compound & case & functional & remark & forward activation barrier from the adsorbed reactant [eV] & transition-state energy referenced to the vapour-phase reactant [eV] & ΔE_a,app (covered − clean), with gas-phase reference states [eV] \\
\hline
the reaction Ru(CH2CHCHCH2)(PhEt)* → Ru(cyclo[C(CHCH3)CHCHCHCHCH])(CH2CHCHCH2)* + H* on Ru(0001) precovered with 0.6 PhEt per nm² & 1.59 nm² cell, PhEt: ethylbenzene & r2SCAN+rVV10//rev-vdW-DF2 & the same calculation in rev-vdW-DF2 missed its lab check on clean surfaces' barriers & 0.34 & -2.92 & 0.52 \\